Simulation summary

According to PBE+D3, Cu2STe [P4mm] has a calculated band gap of 0.00 eV.